## Mg2Cd2ZnTe5 (#8), neutral Zn-on-Cd antisite defect (site 1 of 2), 30-atom cell, from the pure elements
PBEsol+D3 results
remark: doubtful: it includes the strain energy of another functional's geometry
formation energy: 0.31 eV

## ordered Sn0.1875Si0.3125Ge0.5 (#1), neutral missing Sn atom (site 2 of 3), 32-atom cell, from the pure elements
PBEsol results
remark: doubtful: it includes the strain energy of another functional's geometry
formation energy: 2.87 eV